According to HSE06, tetragonal Mo<sub>4</sub>AlS<sub>8</sub> (No. 119) has a net moment of 0.1 μB/atom.
According to LDA, orthorhombic ordered Co<sub>2</sub>Si<sub>0.5</sub>Ge<sub>0.5</sub> (No. 31) has a net moment of 0.1 μB/atom.
According to HSE06, a (0001)-oriented surface of rhombohedral MnPt<sub>3</sub>Sb<sub>8</sub> (No. 148) (11.1 Å slab) (remark: not the ground state) has a net moment of 0.3 μB/atom.
According to BEEF-vdW, a (100)-oriented surface of tetragonal CaMnRuSi<sub>2</sub> (No. 119) (4.0 Å slab) has a net moment of 0.7 μB/atom.